{"compound": "Rh2MnPb", "space_group": "Fm-3m", "system": "transition: Curie", "method": "PBE linear response", "Curie-Weiss temperature by linear response [K]": 458, "magnon bandwidth by linear response [meV]": 57, "spin-wave stiffness by linear response [meV Å²]": 289, "measured": "Curie-Weiss temperature = 348 K (L2_1)"}
{"compound": "thallium(III) oxychloride", "space_group": "Pmmn", "method": "HSE06+D3", "calculated band gap [eV]": 1.95}